When As diffusing interstitially in wurtzite BeO (path: the lowest for long-range travel, charge -1) is calculated with GGA-PBEsol (remark: not checked against measurements), the migration barrier is 0.95 eV.

When Cu diffusing interstitially in sapphire (Al2O3) (path: the lowest for long-range travel within one plane, charge +1) is calculated with GGA-PBEsol (remark: not checked against measurements), the migration barrier is 1.75 eV, the migration volume (positive if pressure raises the barrier) is 3.9 Å³, the slope of the migration barrier with tensile biaxial strain in the (001) plane is -107 meV/%, the slope of the migration barrier with tensile strain under uniaxial stress along [100] (minimum over orientations) is -75 meV/% and the slope of the migration barrier with tensile strain under uniaxial stress along [100] (maximum over orientations) is 12 meV/%.